Simulation summary

formula & case & method & remark & E$_{b}$,n (classical, CC diagram, q = -1 before capture) [eV] \\
\hline
monoclinic hafnia & H-F pair (H$_{\mathrm{i}}$–F$_{\mathrm{i}}$), total spin moment of 1 μB in the -1 charge state and 0 μB in the -2 charge state, with a metastable structure in the -1 charge state & r2SCAN meta-GGA & one charge is never the lowest (negative U); the pair isn't bound at some charges; from an extrapolated curve; such barriers missed their lab check, and real ones can be far lower & 0.03 \\